PBEsol predicts that Ir5WTa6 [Cmmm] has an average DOS within approximately ±0.4 eV of the Fermi level of 0.898 states/eV per atom.
vdW-DF3-opt1 predicts that Bi2Ag2Sr2Se3S3 [Pm] (superlattice with 1/1 periodicity) has a theoretical band gap Eg of 0.8 eV.
WC predicts that ZnHg3SeSTe2 [P3m1] (superlattice with 1/1 periodicity) has a bulk modulus B of 49 GPa.
EV93 gives Mg2RbCsSb2 [P4mm] an average electron effective mass of 0.29 m0.